Simulation summary

According to DFT (PBEsol), a (10-10) thin film of SnAs (≈10-Å-thick layer) (remark: doubtful) has a D(E) averaged from about 0.2 eV below to about 0.2 eV above E_F of 0.453 states/eV per atom.
According to BEEF-vdW, an In-on-Cu substitution in SrCu₃O₄ [Pm-3n, #223] (substitution level 1/12) has a substitutional energy of -1.28 eV.
At the OFR2 level, a Sb-on-Ge substitution (site 2 of 5) in Sn₂Ge₅ [P-1, #2] (substitution level 1/20) (remark: doubtful: it includes the strain energy of another functional's geometry) shows a substitutional energy of 0.52 eV.
At the hybrid DFT (HSE06) level, a TiMo₂Al₂(100) slab [P4/mbm, #127] (slab thickness = 6.7 Å) shows a work function of 4.12 eV.
According to hybrid DFT (HSE06), an In₃GaN₂As₂(010) slab [Cm, #8] (slab thickness = 3.8 Å) has an electron affinity of 3.37 eV.
According to DFT (PBEsol), a MgPbSnSe₃(11-20) slab [P3m1, #156] (slab thickness = 4.1 Å) has a theoretical E_g^dir of 2.061 eV.
At the hybrid DFT (HSE06) level, a neutral O-site vacancy (6-fold site) in LiBa₄Ta₃O₁₂ [Im-3m, #229] (pure-element reservoirs, 40-atom supercell) (remark: doubtful: it includes the strain energy of another functional's geometry) shows a formation energy of 6.51 eV.
At the hybrid DFT (HSE06) level, a neutral Te-site vacancy (site 1 of 3) in MgSn₄Te₅ [C2/m, #12] (30-atom supercell) shows a theoretical largest energy gap near the Fermi level of 0.239 eV and a theoretical energy separation between the highest filled and lowest empty states of 0.239 eV.
According to DFT (PBEsol), AgP₃O₈ [C2/m, #12] has a lowest Γ-point phonon frequency excluding acoustic modes (imaginary reported as negative) of -64.87 cm-1.
According to r²SCAN+SOC, a LaCu₂GaGe(100) slab [P4/nmm, #129] (slab thickness = 8.4 Å) has a D(E) averaged from about 0.2 eV below to about 0.2 eV above E_F of 0.713 states/eV per atom.
According to hybrid DFT (HSE06), the (11-20) surface of AgCuF6 [R-3] (5.2 Å film) has an electron affinity of 8.69 eV.
According to SOGGA, LaCu₄P₃ [P4/mmm, #123] has a D(E) averaged from about 0.4 eV below to about 0.4 eV above E_F of 0.354 states/eV per atom.